DFT results

Q: What does transition-state theory on optB88-vdW//r2SCAN+rVV10 (no better than guessing on published processes) give for the initial uptake of tricarbonyl(trimethylenemethane)ruthenium after the inhibitor 3-hexyne (100 Pa; a layer with a one-molecule gap in each cell wherever it stays) on amorphous MoO3 with 4.1 OH per nm² (a model of molybdenum's native oxide) versus amorphous SiO2 with 4.1 OH per nm² (precursor at 10 Pa) (remark: r2SCAN+rVV10 missed its lab check on sticking probabilities; first steps on ideal surfaces, not a film's selectivity; one patch of a glass that a learned potential made; the limits are for a further step that takes 1 s or no time; the reference surface relaxed to a lower form; the slab has a lower form; this approach missed its lab check on selectivity; uptake on oxidised Mo is rough)?
A: The lower limit of log10 of the uptake rate on oxidised Mo over that on SiO2 at 250 °C is -8.5, the lower limit of log10 of the uptake rate on oxidised Mo over that on SiO2 at 350 °C is -7.1, the upper bound on log10(rox-Mo/r_SiO2) at 250 °C is -4.9 and the upper bound on log10(rox-Mo/r_SiO2) at 350 °C is -2.0.

Q: What does transition-state theory on r2SCAN+rVV10 give for bis(2,4-dimethylpentadienyl)ruthenium adsorbed on a full inhibitor layer of acetic acid (bound by AcOH + OH* → C2H3O2* + H2O; 3.4 per nm²), less one molecule per cell, on amorphous SiO2 with 4.1 OH per nm² (1.45 nm² cell, gas at 10 Pa) (remark: not checked against measurements; one patch of a glass that a learned potential made; the slab has a lower form; with estimated vibrations)?
A: The log₁₀ of the equilibrium fractional surface coverage of the undissociated molecule at 250 °C, reactions excluded is -8.5.

Task: estimate the LAK on r2SCAN geometries result for a Zn atom (bonded to 4 O; 3.92 Å from the defect) at an O vacancy (charge 0; the missing O was bonded to 2 In and 2 Zn; nearest metals In at 1.5 Å, Zn at 1.9 Å, In at 2.6 Å, Zn at 3.0 Å and Zn at 3.0 Å) in amorphous ternary oxide containing indium and zinc in a mole ratio of 1 to 2 (remark: such values missed their lab check; a learned potential made the glass).
Answer: zinc-67 quadrupolar coupling C_Q 33.6 MHz

Q: What does r2SCAN+rVV10 give for a vacuum-separated HfO2 (100) slab containing 7 cation planes and constructed from the antipolar orthorhombic structure (space group Pbca) (Miller indices referred to a 10.0 × 5.2 × 5.0 Å cell, clean surface) (remark: the same calculation in HSE06 missed its lab check; the k-mesh can miss a band edge)?
A: The depth of the bulk valence band maximum below the higher of the two surface vacuum levels is 7.95 eV and the ionization energy (IE) from the bulk VBM to the lower of the two faces' vacuum levels is 7.73 eV.